M08-SO predicts that InGaPAs (Pmm2) (-0.8% biaxial strain in the (001) plane) has a calculated smallest direct gap of 2.748 eV.